First-principles data

Within DFT-r2SCAN, CoGe (P63/mmc) is found to have a resistivity times mean free path along worst axis of 13.3 ×10⁻¹⁶ Ω m². Within r²SCAN+U, NiSn3F9 (Cc) is found to have an electron density of states mass of 3.2 m_e, an effective density of conduction states at 300 K of 1.4e+20 per cm³, a distance to the next conduction band of its spin of 2.59 eV, a hole mass of 3.3 m_e, a hole density of states mass of 4.6 m_e and an effective density of valence states at 300 K of 2.5e+20 per cm³.